* YScO3/YGa0.5Lu0.5O3 on Na0.5Ag0.5SbO3(001): a dielectric-dependent hybrid with spin–orbit coupling (remark: this method failed a lab check: barrier for electrons) CBO (YGa0.5Lu0.5O3 − YScO3) 0.050 eV
* Fd-3m La2Zr2O7(110) deposited on Fm-3m Rh(110): r2SCAN+rVV10 (remark: an idealized interface; this method failed its lab check) inverse interface capacitance (electronic and ionic response) 2.7 m²/F, additional equivalent oxide thickness (EOT) including ionic relaxation 0.9 Å
* Pm-3m HoRh(110) deposited on P-4m2 Si3Ge(112) [diamond structure (110)]: r2SCAN+rVV10 (remark: this method failed a lab check: work of separation) ideal work of separation 2.84 J m-2
* Te substituting for Si at the NiSi2(110)/Si(110) interface, impurity sheet density 0.8×10¹⁴ cm⁻²: r²SCAN (remark: an idealized interface; this method failed its lab check) impurity energy at the interface relative to the Si interior -1.09 eV, energy of segregation to the interface from within NiSi2 -1.61 eV, electron Schottky barrier height shift, doped minus undoped -0.09 eV
* F-43m YNiBi(110)/P-3m1 MgCl2(0001) heterointerface: r2SCAN+rVV10 with HSE06 band edges VBO (YNiBi − MgCl2) 5.92 eV, CBO (YNiBi − MgCl2) -0.86 eV
* LaS/α-Ga2O3(0001) metal-semiconductor junction: r²SCAN interfacial energy γ -2.54 J m-2
* F-43m BeTe(100) on F-43m CuBr(100), fit 2: r2SCAN+rVV10 work of separation W_sep 1.36 J m-2, min. cross-interface atomic distance 2.39 Å, interface dipole 0.17 eV
* Au2Pb on β-Ga2O3(100): r2SCAN with HSE06 band edges (remark: this method failed its lab check) electron barrier height 0.70 eV, hole barrier height 3.48 eV
* Fd-3m Bi2Ru2O7(111)/P6_3/mmc BN(0001) stack: r2SCAN+rVV10 with HSE06 band edges (remark: this method failed a lab check: a barrier's change between two metals on one substrate) electron barrier height 2.27 eV, hole barrier height 3.25 eV
* P6_3/mmc Co(0001) deposited on Fm-3m Co2MnSn(111): r2SCAN+rVV10 ideal work of separation 4.34 J m-2, smallest cross-interface atomic separation 2.26 Å, V_CPD 1.03 eV
* P63/mcm Ti5Si3(10-10) on Ia-3 Dy2O3(110): r2SCAN+rVV10 smallest cross-interface atomic separation 1.92 Å, interface dipole 2.56 eV
* Fm-3m Ni(110) deposited on P4_2/mnm GeO2(100): r2SCAN+rVV10 (remark: this method failed a lab check: work of separation) ideal work of separation 1.48 J m-2
* Ir(001)/scheelite-structured CaWO4(001): r2SCAN+rVV10 with HSE06 band edges electron barrier height 1.83 eV
* Hg0.125Cd0.875S0.6875Se0.25Te0.0625/HgxMg1−xSe (x = 0.375) interface grown on InP(110): HSE06 with spin–orbit coupling CBO (Hg0.375Mg0.625Se − Hg0.125Cd0.875S0.6875Se0.25Te0.0625) 0.246 eV, VBO (Hg0.125Cd0.875S0.6875Se0.25Te0.0625 − Hg0.375Mg0.625Se) 0.011 eV, calculated band gap Eg of Hg0.125Cd0.875S0.6875Se0.25Te0.0625 1.427 eV, calculated band gap Eg of Hg0.375Mg0.625Se 1.684 eV
* ZrRh3/ZnO(10-10) metal-semiconductor junction: r²SCAN interfacial energy γ 0.30 J m-2
* Pmc21 ScAlN2(110) on Im-3m Fe(110): r2SCAN+rVV10 (remark: this method missed its lab check) out-of-plane high-frequency dielectric constant of the film 5.37